DFT results

C₁₆H₁₀ZnN₄S₄ (C2), ε_biax = +2% in the (010) plane
functional: TM
calculated minimum direct band gap: 2.864 eV

AlGa₂N₂P (P3m1)
functional: PET-OMat-S (machine-learned potential)
remark: without LO-TO splitting
highest optical phonon frequency at Γ: 607 cm⁻¹